Calculated properties

At the PBEsol, from the optical spectrum level, Sc₅S₇ (space group C2/m, no. 12) (wavelength: 633, thickness: 10) shows a plasma frequency ω_p of the free electrons of 2.14 eV.

According to r²SCAN, Co2Si-type dinickel germanide has a formation enthalpy of -0.26 eV per atom. Measurements on Ni2Ge (Pnma) find a formation enthalpy of -110.1 kJ/mol.

According to r2SCAN+rVV10, ZnSnBiSb (space group R3m) has a shear modulus of 18 GPa and a Young's modulus (Y) of 48 GPa.

According to G0W0 from HSE06 with spin-orbit coupling, Ge₂SiAs₃ (space group C2/m, no. 12) has a signed inversion gap at the G0W0 level (negative when bands are inverted) of 1.69 eV and a G0W0 class margin of 1.69 eV.

According to r²SCAN, nickel(II) pyrovanadate (space group P2₁/c, no. 14) has a shear modulus of 60 GPa and a Young's modulus (Y) of 154 GPa.

At the HSE level, lead bismuth oxyiodide (space group Cmcm, no. 63) shows a calculated minimum direct energy gap of 3.36 eV.

According to r²SCAN, GaTa3N4 (space group Pm-3m) has a hyperbolic bandwidth of 0.00 eV, a metric chroma (C*) of 5, a L* value of 96, an a* (CIE 1976 L*a*b*) of -1, a CIELAB yellow-blue coordinate b* of 5 and a smallest principal plasma frequency ħω_p of 8.76 eV.

At the G0W0 from PBEsol level, rhombohedral silver antimony ditelluride (start: PBEsol) shows a τ_e at 2 eV (G₀W₀, PBEsol starting point) of 8.0 fs, a hot-electron inelastic scattering length at 2 eV by G0W0 starting from PBEsol of 6.9 nm, a hole lifetime at 2 eV (G0W0 on PBEsol) of 9.1 fs, a hot-hole inelastic scattering length at 2 eV by G0W0 starting from PBEsol of 6.7 nm and a hot-electron inelastic scattering length at 5 eV by G0W0 starting from PBEsol of 1.8 nm.

According to r²SCAN, a (100) slab of Cu₅Zn₂Ge (space group Pm, no. 6) has an E_surf of 1.14 J m⁻².

At the HSEsol level, chalcopyrite BeSiSb₂ (space group I-42d, no. 122) shows a calculated bandgap energy of 0.85 eV.

According to r2SCAN+rVV10, from the Fermi surface, Sc₃Te₂S₂ (space group C2/m, no. 12) has a mean plasma frequency of 2.84 eV.

At the r²SCAN level, a (101) slab of defect chalcopyrite manganese selenogallate (remark: may be polar) shows an E_surf of 0.52 J m⁻².

According to Boltzmann equation in r2SCAN, BaGa2Se4 (space group P1) (temperature: 300) has a Tr(κ_L)/3 at 300 K from DFT (r2SCAN) and the Boltzmann transport equation of 1.26 W m⁻¹ K⁻¹, a r2SCAN phonon thermal conductivity κ_ph in the direction of poorest heat conduction at 300 K of 0.73 W m⁻¹ K⁻¹, a lattice thermal conductivity anisotropy κ_max/κ_min at 300 K (r2SCAN) of 2.23, a mode-averaged phonon linewidth normalized by frequency at 300 K with the r2SCAN meta-GGA of 1.8 % and a fraction of the phonon thermal conductivity carried by interband tunneling at 300 K (r2SCAN BTE) of 8.69 %.

At the r²SCAN level, AlGeTe₃ (space group P-31m, no. 162) shows an ε_inf of 10.48.

At the r2SCAN+rVV10 level, AgGaSnS₄ (space group I-4, no. 82) shows a net magnetization of 0.00 μB/atom.

According to r²SCAN, KMgSb (space group P4/nmm, no. 129) has a net magnetization of 0.00 μB/atom.